{"compound": "rhombohedral TaHfCN", "space_group": "R3m, No. 160", "system": "on the lattice of TaNbCN", "method": "DFT (LDA)", "mean nearest-neighbour distance [Å]": 2.185, "mean Hf-site bond distance (CN = 6) [Å]": 2.219}
{"compound": "tetragonal PbFBr", "space_group": "P4/nmm, No. 129", "method": "DFT (r2SCAN)", "mean nearest-neighbour distance [Å]": 2.766}